DFT results

| Crystal | Symmetry | System | Functional | Result |
|---|---|---|---|---|
| CoNi₂ | I4/mmm | +1% biaxial strain in the (001) plane, other dimensions held | DFT (r2SCAN) | nearest-neighbor distance averaged over all atoms 2.471 Å; shortest Ni nearest-neighbour distance 2.471 Å; distance from nickel to the furthest atom in its first coordination sphere 2.491 Å |
| SrPdAuAg | I4̄m2 | on the lattice of CaPdAuAg | DFT (r2SCAN) | nearest-neighbor distance averaged over all atoms 2.973 Å; ⟨d⟩ from the Sr site to its 12 NNs 2.980 Å |
| CrAg₃S₄ | P4̄3m | on the lattice of CrAg3Se4 | DFT (r2SCAN) | nearest-neighbor distance averaged over all atoms 2.343 Å; ⟨d⟩ from the S site to its 4 NNs 2.478 Å |
| Y₃Rh₂Ag | P4/mmm | +1.5% biaxial strain in the (001) plane, other dimensions held | DFT (PBEsol) | nearest-neighbor distance averaged over all atoms 2.983 Å; shortest Y nearest-neighbour distance 2.943 Å; distance from yttrium to the furthest atom in its first coordination sphere 3.463 Å |
| La₂CP₃ | Imm2 | on the lattice of La2B3C | DFT (PBEsol) | nearest-neighbor distance averaged over all atoms 2.059 Å; ⟨d⟩ from the P site to its 3 NNs 1.869 Å |
| ordered Hg₀.₈Zn₀.₂S₀.₈Se₀.₂ | R3m | on the lattice of Cd4ZnS4Se | DFT (r2SCAN) | nearest-neighbor distance averaged over all atoms 2.484 Å; ⟨d⟩ from the Hg site to its 4 NNs 2.549 Å |
| tetragonal YOF | - | +3% shear strain between [110] and [001] | DFT (r2SCAN) | nearest-neighbor distance averaged over all atoms 2.303 Å; shortest O nearest-neighbour distance 2.231 Å; distance from oxygen to the furthest atom in its first coordination sphere 2.240 Å |
| GeC | R3̄m | -1.5% biaxial strain in the (0001) plane, other dimensions held | DFT (r2SCAN) | nearest-neighbor distance averaged over all atoms 1.772 Å; shortest Ge nearest-neighbour distance 1.974 Å; distance from germanium to the furthest atom in its first coordination sphere 1.974 Å |
| AuAsS | Pnma | on the lattice of CuAsS | DFT (r2SCAN) | nearest-neighbor distance averaged over all atoms 2.231 Å; ⟨d⟩ from the Au site to its 4 NNs 2.379 Å |
| Cu₂TiAs₂ | P3̄m1 | on the lattice of Cu2HfAs2 | DFT (r2SCAN) | nearest-neighbor distance averaged over all atoms 2.488 Å; ⟨d⟩ from the Ti site to its 6 NNs 2.706 Å |
| Si₅CGe₄ | I4̄m2 | +3.6% shear strain between [110] and [001] | DFT (r2SCAN) | nearest-neighbor distance averaged over all atoms 2.263 Å; shortest Si nearest-neighbour distance 2.081 Å; distance from silicon to the furthest atom in its first coordination sphere 2.370 Å |
| Co2NiGe2 | R3m | +1.6% uniaxial strain along [11-20], other dimensions held | DFT (r2SCAN) | nearest-neighbor distance averaged over all atoms 2.352 Å; shortest Ni nearest-neighbour distance 2.356 Å; distance from nickel to the furthest atom in its first coordination sphere 2.994 Å |